First-principles data

Q: What does SevenNet-l3i5 (machine-learned potential) give for Mg2PtPd [Fm-3m] (-1% uniaxial strain parallel to [111])?
A: The E(ε) − E(0) is 0.581 meV per atom and the applied uniaxial stress (σ > 0 for tension) is -1.183 GPa.

Q: What does LDA (VWN) give for Mg3P [Pm-3m] (remark: doubtful)?
A: The Fermi-surface average of v_F is 8.735 10⁵ m/s.

Task: estimate the DFT-LDA result for bcc Mo.
Answer: density of electronic states g(E) within roughly 0.2 eV on either side of the Fermi level 0.633 states/eV per atom, Fermi-surface average of v_F 8.030 10⁵ m/s, G_VRH 129.3 GPa, modulus of elasticity (Hill average) 339.4 GPa, elastic stiffness constant C11 527.0 GPa and elastic stiffness constant C12 189.8 GPa
Experiment gives it a shear modulus of 125.6 GPa, a Young's modulus of 329 GPa (bcc), a C11 of 455 GPa (single crystal) and a C12 of 176 GPa (single crystal, 293 K, ultrasonic).

Q: What does PET-MAD-S 1.6 (machine-learned potential) give for YAl2N3 [P-3m1]?
A: The G_VRH is 135.6 GPa, the modulus of elasticity (Hill average) is 334.2 GPa, the elastic stiffness constant C11 is 404.8 GPa, the elastic stiffness constant C12 is 147.8 GPa, the elastic stiffness constant C13 is 63.40 GPa and the elastic stiffness constant C33 is 511.6 GPa.

Q: What does PET-OMat-S (machine-learned potential) give for Ta3Ag3Sn2 [P4mm] (remark: without LO-TO splitting)?
A: The ω_max(Γ) is 163 cm-1.

Q: What does r²SCAN give for NbTi5C2N2 [C2] (+2% (001) biaxial strain)?
A: The longest center-to-vertex distance in the N coordination polyhedron is 2.169 Å and the strain perpendicular to the (001) plane is -1.241 %.

Q: What does r2SCAN+D3(BJ) give for 3R-TaS2 [R3m] (at 2 GPa)?
A: The density of electronic states g(E) within roughly 0.2 eV on either side of the Fermi level is 0.729 states/eV per atom and the Fermi-surface average of v_F is 2.780 10⁵ m/s.

Q: What does HSE06@PBE give for ordered ZnS0.875Se0.125 [P3m1]?
A: The computed E_g (direct) is 2.742 eV.

Task: estimate the PW91 result for B2 HfOs.
Answer: density of electronic states g(E) within roughly 0.2 eV on either side of the Fermi level 0.142 states/eV per atom

Task: estimate the GGA-PBEsol result for AgCu2Sn [P-6m2] (+0.8% (0001) biaxial strain).
Answer: density of electronic states g(E) within roughly 0.2 eV on either side of the Fermi level 0.410 states/eV per atom, Fermi-surface average of v_F 9.429 10⁵ m/s, E(ε) − E(0) 1.138 meV per atom and mean in-plane stress σ_∥ (positive = tensile) 1.221 GPa

Q: What does optB88-vdW give for ordered TlCl0.5I0.5 [Amm2] (-0.8% (001) biaxial strain)?
A: The mean atomic volume is 36 A^3/atom.

Q: What does SCAN give for ordered Ta0.4Nb0.6N [P-6m2]?
A: The computed energy gap is 0.0 eV.